* TaIBr3 in #71: r2SCAN+rVV10 electron effective mass 2.20 electron masses
* C7H7ClCuNO2 in #14: r2SCAN+rVV10 electron effective mass 9.60 electron masses
* C8H5CrNO3 in #14: r2SCAN+rVV10 electron effective mass 8.60 electron masses
* Se2F in #1: r2SCAN+rVV10 electron effective mass 0.71 electron masses
* PmNd2Li3Se6 in #12: DFT-r2SCAN electron effective mass 0.44 electron masses
* Fe-langasite NbFe3Sr3Si2O14: r2SCAN+U electron effective mass 14.00 electron masses
* MoSeBr in #216: DFT-r2SCAN electron effective mass 0.87 electron masses
* AlLiCs2Br6 in #225: r2SCAN+rVV10 electron effective mass 0.42 electron masses